At the ωB97M-V/SMD//B3LYP-D4 level, the aqueous cleavage of the Si-O bond of Si(CH3)2-O in the ring Si(CH3)2O(SiH2O) (a cluster model of a low-k organosilicate) by HF with H3O⁺ (3 further explicit waters, etchant at 1 mol/L, its parts already together, associative path) (remark: this method missed its lab check) shows a product complex (PC) electronic energy relative to infinitely separated reactants of -161.2 kJ mol⁻¹.
At the ωB97M-V/SMD//B3LYP-D4 level, the breaking of the Si-O bond in a cluster model of SiO2, SiF3-OSiF3, on reaction with H3PO4 in the aqueous phase (3 further explicit waters, etchant at 1 mol/L, associative path) (remark: this method missed its lab check) shows a product complex (PC) electronic energy relative to infinitely separated reactants of -54.5 kJ mol⁻¹.
At the ωB97M-V/SMD//B3LYP-D4 level, the aqueous cleavage of the Si-N bond of Si(NH2)2(OH)-N(SiH3)2 (a cluster model of silicon nitride) by two HF (3 further explicit waters, etchant at 1 mol/L, its parts already together, associative path) (remark: this method missed its lab check) shows a product complex (PC) electronic energy relative to infinitely separated reactants of -226.0 kJ mol⁻¹.
According to ωB97M-V/SMD//B3LYP-D4, Si-Si bond cleavage in SiF3-SiH2SiH3 (a cluster model of silicon) by F⁻ in aqueous solution (3 further explicit waters, etchant at 1 mol/L, associative path) (remark: this method missed its lab check) has a product complex (PC) electronic energy relative to infinitely separated reactants of -201.0 kJ mol⁻¹.
At the ωB97M-V/SMD//B3LYP-D4 level, the reaction SiH(SiH3)F-SiH3 + NH2O⁻ (Si-Si cleavage, aqueous, Si cluster model) (3 further explicit waters, etchant at 1 mol/L, associative path) (remark: this method missed its lab check) shows a product complex (PC) electronic energy relative to infinitely separated reactants of -196.6 kJ mol⁻¹.
According to ωB97M-V/SMD//B3LYP-D4, the reaction SiH2(SiH3)-SiH3 + OH⁻ (Si-Si cleavage, aqueous, Si cluster model) (6 further explicit waters, etchant at 1 mol/L, associative path) (remark: this method missed its lab check) has a product complex (PC) electronic energy relative to infinitely separated reactants of -120.3 kJ mol⁻¹.
At the ωB97M-V/SMD//B3LYP-D4 level, the cleavage of the Mo–O bond by aqueous HF2⁻ in the MoO2(OH)-OMoO2OH cluster model of MoO3 (3 further explicit waters, etchant at 1 mol/L, a path on which the metal first binds the new group) (remark: this method missed its lab check; includes the metal's uptake of water; the metal may hold too few waters; forms with a further bridge, which can be much lower, were left out) shows a product complex (PC) electronic energy relative to infinitely separated reactants of -130.1 kJ mol⁻¹.
At the ωB97M-V/SMD//B3LYP-D4 level, H2O, assisted by H3PO4, cleaving the Si-Si bond of SiHF-Si in water on an edge of a ten-atom silicon cluster capped with H modelling a (100) surface (3 further explicit waters, etchant at 1 mol/L, associative path) (remark: this method missed its lab check) shows a product complex (PC) electronic energy relative to infinitely separated reactants of -108.3 kJ mol⁻¹.
At the ωB97M-V/SMD//B3LYP-D4 level, the reaction [Si(OH)3–OB(OH)3]⁻(aq) + H2F3⁻(aq) (Si–O cleavage, borosilicate glass cluster model) (3 further explicit waters, etchant at 1 mol/L, associative path) (remark: this method missed its lab check; continuum solvation is poor at so high a charge) shows a product complex (PC) electronic energy relative to infinitely separated reactants of -102.2 kJ mol⁻¹.
At the ωB97M-V/SMD//B3LYP-D4 level, the aqueous cleavage of the Si-N bond of SiF3-NHBH2 (a cluster model of SiBN) by HF with H3O⁺ (3 further explicit waters, etchant at 1 mol/L, its parts already together, associative path) (remark: this method missed its lab check) shows a product complex (PC) electronic energy relative to infinitely separated reactants of -106.8 kJ mol⁻¹.
According to ωB97M-V/SMD//B3LYP-D4, the splitting of GeH2(OH)-SiH3 (model cluster for SiGe) at its Ge–Si bond by the OH⁻ anion together with the N(CH3)4⁺ cation in aqueous medium (3 further explicit waters, etchant at 1 mol/L, its parts already together, associative path) (remark: this method missed its lab check) has a product complex (PC) electronic energy relative to infinitely separated reactants of -65.6 kJ mol⁻¹.
At the ωB97M-V/SMD//B3LYP-D4 level, OH⁻-induced rupture of the Si–H bond of SiH2(OH)-H in aqueous media (3 further explicit waters, etchant at 1 mol/L, associative path) (remark: this method missed its lab check) shows a product complex (PC) electronic energy relative to infinitely separated reactants of -129.0 kJ mol⁻¹.